Calculated properties

Within r2SCAN+U, with HSE06's ε∞, β-FeB₄O₇ is found to have a highest optical phonon frequency for q → 0 including the nonanalytic term of 1355 cm-1.
orthorhombic chromium tantalate (Cmmm) was studied in r2SCAN+U, with HSE06's ε∞, where its highest optical phonon frequency for q → 0 including the nonanalytic term equals 840 cm-1 and its birefringence Δn at zero frequency equals 8.90.